DFT results

r²SCAN+rVV10 predicts that a single germanium atom on the (110) face of aluminum has a shortest distance to an Al atom at the most stable adsorption site of 2.66 Å, an adsorption height at the most stable site, measured from the clean surface's topmost atom of 1.28 Å, a Bader partial charge at the energetically preferred site of -1.53 e and an unsigned Hirshfeld spin moment of the adatom in its ground-state adsorption site of 0.00 μ_B.